Computed values

HSE06+rVV10 on r²SCAN+rVV10 geometries run on Ni/1T-HfSe₂ monolayer with one upper-face Se monovacancy (one Ni atom, no substrate) (remark: not checked against measurements) finished: energy barrier for penetration through the sheet from above, measured from the landing site = 0.97 eV, activation energy for passing through the sheet from below, starting from the landing site = 0.92 eV
HSE06+rVV10 on r²SCAN+rVV10 geometries run on one Mo atom on free-standing monolayer 1H-WS2 with one S vacancy in the upper face (remark: not checked against measurements; from below, a trap on the path costs more to leave; assumes that the spin changes freely) finished: energy barrier for penetration through the sheet from above, measured from the landing site = 4.95 eV, activation energy for passing through the sheet from below, starting from the landing site = 2.55 eV
r²SCAN+rVV10 run on one Cs atom on suspended single-layer 1H-MoS₂ containing one Mo vacancy (remark: not checked against measurements) finished: through-plane migration barrier across the sheet from the landing site = 5.74 eV
r²SCAN+rVV10 run on Y adatom on a free-standing 1H-MoS₂ monolayer containing a single top-layer S vacancy (remark: not checked against measurements) finished: energy barrier for penetration through the sheet from above, measured from the landing site = 7.01 eV, activation energy for passing through the sheet from below, starting from the landing site = 4.63 eV